Calculated properties

compound	symmetry	functional	lightness in the CIE L*a*b* color space	color coordinate a*	b* coordinate in CIELAB colour space	CIELAB chroma C*
Ba3Au2Bi2	C2/m	r2SCAN+rVV10	67	-1	-7	7
cubic GaIn8Ag3	No. 221	DFT (r2SCAN)	93	0.00	1	1
orthorhombic ZnLa3O	No. 63	r2SCAN+rVV10	85	0.00	3	3
orthorhombic InRh5Y6	No. 71	DFT (r2SCAN)	69	8	4	9
orthorhombic GaHf4N2	No. 63	DFT (r2SCAN)	75	2	5	5
monoclinic Ga3ZnCu	No. 12	DFT (r2SCAN)	91	0.00	-2	2
TaFe5	F-43m	DFT (r2SCAN)	82	-3	9	9
cubic RhLuPo	No. 216	DFT (r2SCAN)	69	1	-1	1
VCo2B4	Immm	DFT (r2SCAN)	79	1	9	9
cubic IrScRa2O6	No. 225	DFT (r2SCAN)	54	-14	12	19
orthorhombic Cu2MgY	No. 38	DFT (r2SCAN)	83	2	7	7
cubic PdCa3Sr	No. 221	DFT (r2SCAN)	85	-5	7	9
cubic MnFr3H6	No. 225	DFT (r2SCAN)	32	2	-10	10
tetragonal Cu4Ca2As3P	No. 115	DFT (r2SCAN)	66	-2	-6	6
monoclinic InTe5	No. 8	r2SCAN+rVV10	90	0.00	-1	2
orthorhombic Pt6Rh5W	No. 71	DFT (r2SCAN)	89	0.00	1	1
cubic Te3Se	No. 229	r2SCAN+rVV10	99	0.00	0.00	0.00
Mg2Ir5B2As	P4/mbm	DFT (r2SCAN)	74	1	-2	2
tetragonal Ga2ZnCu5	No. 139	DFT (r2SCAN)	88	-4	9	10
hexagonal Al3CuY2	No. 194	DFT (r2SCAN)	78	-2	1	2
NbNi12Ge3	P4/mmm	DFT (r2SCAN)	83	3	4	5
trigonal Ga2Pt3PdLa2	No. 156	DFT (r2SCAN)	71	5	-1	5
tetragonal Pd3Zr2Ca	No. 123	DFT (r2SCAN)	74	4	15	16
orthorhombic Al2AgLaSi	No. 44	DFT (r2SCAN)	77	-2	-3	4